Computed values

ωB97M-V/SMD//B3LYP-D4 predicts that the second transition state in the aqueous oxidation of the Si-Si bond of Si(GeH3)2(OH)-SiH3 (a cluster model of SiGe) by H2O2 (3 further explicit waters, etchant at 1 mol/L, multistep oxidation; at this point: Si-O forms, Si-Si breaks, O-O breaks and H transfer) has a Wiberg bond index of the Si–Si bond to the leaving group of 0.76, an intrinsic atomic orbital partial charge on the central silicon atom of 0.84 e and a leaving Si atom charge (IAO) of 0.35 e.
r2SCAN meta-GGA predicts that a Zn atom (neighbours O at 1.97, 2.00 and 2.07 Å; nearest metal Zn at 2.86 Å; 1.85 Å from the defect) at an O vacancy (charge +1; the missing O was bonded to 4 Zn; nearest metals Zn at 1.8 Å, Zn at 1.8 Å, Zn at 1.9 Å, Zn at 2.1 Å and Ga at 3.4 Å) in a-In–Ga–Zn–O with cation ratio In:Ga:Zn = 5:1:6 (remark: a learned potential made the glass; it may ionize in a larger cell; this form is never the stable one in HSE06) has a l = 0 component of the spin population in the atom's PAW augmentation sphere of 0.020 electrons, a p-electron spin moment of the atom within its PAW sphere of 0.018 electrons and a local d spin magnetization in the PAW sphere of 0.013 electrons.
HSE06 on r2SCAN geometries gives an O atom (bonded to 4 Zn; to 1 In and 3 Zn without the defect; 3.00 Å from the defect) at an O vacancy (charge 0; the missing O was bonded to 1 In and 3 Zn; nearest metals In at 1.7 Å, Zn at 1.8 Å, Zn at 1.9 Å, Zn at 2.3 Å and Zn at 3.4 Å) in amorphous In-Zn oxide (In:Zn = 1:3) (remark: such values missed their lab check; a learned potential made the glass) an oxygen-17 quadrupolar coupling C_Q of -2.66 MHz.
binary-encounter-Bethe (BEB) theory on Hartree-Fock orbitals with an ωB97M-V threshold predicts that gaseous ZnMe2(OMe2) (name: (dimethyl ether)dimethylzinc) (remark: not checked against measurements) has a total cross section for ionization by electron impact at 70 eV of 16.1 Å², a total cross section for ionization by electron impact at 100 eV of 15.9 Å², a total cross section for ionization by electron impact at 200 eV of 13.1 Å², a total cross section for ionization by electron impact at 500 eV of 8.04 Å² and a total cross section for ionization by electron impact at 1000 eV of 5.01 Å².
B2GP-PLYP-D3(BJ)//ωB97X-D3(BJ) gives the gas-phase ion-pair dissociation e⁻ + Mo(O)HCl → MoOCl⁺ + H⁻ + e⁻ (remark: not checked against measurements) a 0 K thermochemical threshold energy of 10.58 eV.
DFT (PBEsol) gives the band of the bend of OH bonded to two Al (the 2nd highest in wavenumber of 3 such; 2 modes per cell) at the reacting site before the step O-H* + O-HfCl3* → (O)2HfCl2* + HCl (earlier: HfCl4 binds at O-H and loses Cl as HCl) on α-Al2O3(0001) (hydroxylated, bridging OH: 15.3 nm⁻²) (cell area 1.4 nm²) (remark: not checked against measurements) an integrated IR absorption intensity per cell, polarised along the surface normal of 49 km/mol.
HISS predicts that carbon in an interstitial position (C_i) in β-N4Si3 [P6_3/m] (μ_tot(q = -1) = 1 μB, μ_tot(q = -2) = 0 μB, q = -2 in a metastable atomic configuration) (remark: such values missed their lab check) has a Franck–Condon relaxation energy in charge state -1 after a vertical transition from charge state -2 of 1.80 eV and a Franck–Condon relaxation energy in charge state -2 after a vertical transition from charge state -1 of 1.11 eV.
optB88-vdW//rev-vdW-DF2 gives C2H4 adsorbed on the Ru(10-15) surface (remark: the same calculation in rev-vdW-DF2 missed its lab check) an adsorption energy, with more negative values meaning stronger binding of -1.71 eV and a formation energy referenced to gas-phase CH4 and H2 of 0.61 eV.
optB88-vdW//r2SCAN+rVV10 predicts that the reaction Ru(tmm)(CO)3 → Ru(tmm)(CO)2* + CO (Ru(tmm)(CO)3 = tricarbonyl(trimethylenemethane)ruthenium) at a full inhibitor layer of methanesulfonic acid (bound by MeSO3H + OH* → CH3SO3* + H2O; 3.4 per nm²), less one molecule per cell, on a-SiO2 with a surface OH coverage of 4.1 per nm² (1.45 nm² supercell) (remark: not checked against measurements; a product has no bond to the surface, and might desorb; one patch of a glass that a learned potential made; the slab has a lower form) has a ΔEr for forming the adsorbed products from the non-interacting reactants of 0.70 eV and an overall reaction energy, separated reactants to separated products of 1.06 eV.
r2SCAN on r2SCAN+rVV10 geometries gives a surface N atom (bonded to H and 3 Al; level with the adsorbate-free surface's top heavy atom) beside reacted HCl (split into Cl (on Al) and H (on N)) on bare AlN(10-10) (coverage 1.08 per nm²) (remark: other products may be lower) a ground-state Bader charge of N of -2.03 e and a Bader charge of N with the core hole (hole charge included) of -1.60 e.
optB88-vdW//rev-vdW-DF2 gives the splitting of surface-bound SiCl2OC(CH3)(CHC(CH3)(O)) into surface-bound acac and SiCl2 fragments on the RhSi(011) slab terminated by silicon (structure type MnP, cell edges b < a < c) (acac: acetylacetonate) (remark: not checked against measurements) a reaction energy for separately adsorbed reactants and products of 0.46 eV.
ωB97M-V/SMD//B3LYP-D4 predicts that the scission of the Si-N bond of Si(NH2)2F-NHSiH3 (a Si3N4 model cluster) by HF2⁻ in aqueous solution (associative pathway, 3 additional explicit waters, etchant concentration 1 mol/L) (remark: this method missed its lab check) has a Gibbs free energy of the reactant complex relative to the separated reactants at 25 °C of 21.2 kJ/mol, a Gibbs free energy change at 25 °C from the separated reactants to transition state 1 (Si-F bond-forming step) of 38.4 kJ/mol, a ΔG of the first intermediate (adduct) vs. separated reactants at 25 °C of -35.6 kJ/mol, a Gibbs free energy change ΔG on going from the separated reactants to the second TS (Si–F bond formation) at 25 °C of 10.7 kJ/mol, a ΔG(IM2) relative to isolated reactants (adduct, T = 25 °C) of -15.7 kJ/mol and a free energy of the H-transfer transition state TS3 relative to the isolated reactants at 25 °C of 4.4 kJ/mol.
r2SCAN+rVV10 predicts that the reaction Si-N + HF → Si-F + H-N of one molecule with one Si-N bond in Si40O40N18C10H14 model of amorphous SiOCN with 11 at.% hydrogen (arithmetic mean across 2 typical bonds) (remark: barely checked against measurements; the glass is a bond-switching model; probably about 0.2 eV too low, to judge by coupled cluster on molecules; the molecule may have easier ways to react; at some sites the attacked bond doesn't fully break) has a transition state energy ETS (referenced to the free gas and pristine glass) of 1.09 eV and an activation energy relative to the molecule's lowest-energy state next to the bond of 1.50 eV.
LAK on r2SCAN geometries gives an O atom (bonded to 1 Ga and 2 Zn; to 1 In, 1 Ga and 1 Zn without the defect; 3.83 Å from the defect) at an O vacancy holding one H (charge -1; as H on metal; the missing O was bonded to 1 In and 2 Ga; nearest metals Ga at 1.5 Å, Zn at 1.6 Å, Zn at 2.3 Å, Ga at 2.5 Å and Ga at 3.0 Å) in amorphous InGaZnO4 (a-InGaZnO4) (remark: such values missed their lab check; a learned potential made the glass; metals trap two of the electrons, and in HSE06 such forms are almost never as stable as charge +1) an oxygen-17 quadrupolar coupling C_Q of 4.19 MHz.
PBEsol ΔSCF on r2SCAN+rVV10 geometries gives a surface O atom (bonded to 2 Hf, and to Ta of the adsorbate; 0.1 Å above the adsorbate-free surface's top heavy atom; one of 2 alike) beside the adsorbed product of the step O-H* + TaCl5 → O-TaCl4* + HCl on hydroxylated monoclinic HfO2(001) surface (7.6 bridging OH/nm²) (0.95 nm⁻² coverage) (remark: its lab check passed, but had no case like this; the product may have lower forms) an O 1s BE (vs. E_vac of the adsorbate-free surface, one-point calibration to experiment) of 535.62 eV and an O 1s BE shift from the substrate signal of 0.22 eV.
transition-state theory on r2SCAN+rVV10 gives the reaction [C2H3O2]* + Hf(MeCp)2Me(OMe) → Me* + [C2H3O2]Hf(MeCp)2(OMe)* (Hf(MeCp)2Me(OMe) = methoxo(methyl)bis(methylcyclopentadienyl)hafnium) at a full inhibitor layer of acetic acid (bound by AcOH → C2H3O2* + ½ H2; 6.7 per nm²), less one molecule per cell, on bare Cu(111) (1.48 nm² cell, gas at 10 Pa) (remark: not checked against measurements; an unconfirmed saddle; with estimated vibrations) a kB T² d ln k/dT for the reaction from the adsorbed state at 250 °C of 1.16 eV, a base-10 logarithm of the Arrhenius A factor for reaction from the adsorbed precursor state in s⁻¹ at 250 °C of 11.6, a log k (base 10, k in s⁻¹) for the surface reaction from the adsorbed state at 250 °C of 0.4, a log10 of the back-reaction rate constant in s⁻¹ at 250 °C of -2.7 and a log10 of the reaction probability per surface collision at 250 °C of -12.0.
r2SCAN-D4//ωB97X-D3(BJ) gives the ionizing electron–W(C2H4)(CO)5 collision in the gas phase that yields the W(CO)5 cation, a neutral C2H4 fragment and 2 free electrons (remark: not checked against measurements) a 0 K thermochemical threshold energy of 9.96 eV.
r2SCAN+rVV10 predicts that a 5-layer stack of MoS2 in AbA BcB CaC BcB AbA stacking (sites lettered from the bottom, anions in capitals) (remark: not checked against measurements) has a calculated bandgap of 1.06 eV.
HSE06 on r2SCAN geometries predicts that an O atom (bonded to 1 In and 2 Ga; 3.71 Å from the defect) at an O vacancy holding one H (charge +1; as H on metal; the missing O was bonded to 1 In and 3 Ga; nearest metals Ga at 1.8 Å, In at 2.0 Å, Ga at 2.5 Å, Ga at 2.7 Å and Ga at 3.0 Å) in amorphous In-Ga-O with In:Ga = 1:1 (remark: such values missed their lab check; a learned potential made the glass) has an oxygen-17 quadrupolar coupling C_Q of 4.21 MHz.
PBE0-D3(BJ) gives the gas-phase reaction SiCpF3 → SiCpF2 + F a reactant Si-F distance to the leaving group of 1.579 angstrom, a total Wiberg-Mayer bond index to the leaving ligand of 0.68, a relaxed force constant of the dissociating bond of 565 N/m, a QTAIM charge of the leaving ligand in the reactant of -0.85 e and an electronic dissociation energy to unrelaxed fragments of 664 kJ/mol.
scalar-relativistic ωB97M-V predicts that an isolated P⁰–V⁰ atom pair (lowest-energy state found, zero impact parameter, as a function of c.m. collision energy) (remark: not checked against measurements) has a closest-approach distance at 1 eV of 1.631 angstrom, a closest-approach distance at 3 eV of 1.551 angstrom, a closest-approach distance at 10 eV of 1.387 angstrom, a closest-approach distance at 30 eV of 1.165 angstrom, a closest-approach distance at 100 eV of 0.916 angstrom and a closest-approach distance at 300 eV of 0.688 angstrom.
scalar-relativistic CCSD(T) gives an isolated In⁰–Tl⁰ atom pair (classical trajectories on the repulsive branch of the lowest potential curve found, at the stated c.m. energy) (remark: not checked against measurements) a transport cross-section σtr at E = 100 eV of 5.88 Å² and a transport cross-section σtr at E = 300 eV of 3.90 Å².
ωB97M-V//ωB97X-D3(BJ) predicts that the gas-phase dissociative ionization e⁻ + SbHF → SbF⁺ + H + 2 e⁻ (remark: not checked against measurements) has a 0 K thermochemical threshold energy of 11.13 eV.
r2SCAN+rVV10 gives the etch step (*Si)SiF3 + H2O(g) → *SiH + SiF3(OH)(g) (H2O breaking the last Si-Si back bond; once the site has reacted with 2 F2) on Si(100)-2×1 with the dangling bond of every dimer atom saturated by one F (1.18 nm² surface cell) (remark: the saddle covers only a later part of the step) an outward dipole moment of the cell at the TS relative to the unreacted surface of 0.86 e Å, a Hirshfeld charge on the reacting O atom at the transition state of -0.11 e and a Hirshfeld charge on the reacting H atom at the transition state of 0.14 e.